First-principles data

1. Sr2PdPtBi2 (space group Pc): MACE-MPA-0 (machine-learned potential) minimum optical phonon frequency ω_min at the Γ point (imaginary modes negative) 14.53 cm⁻¹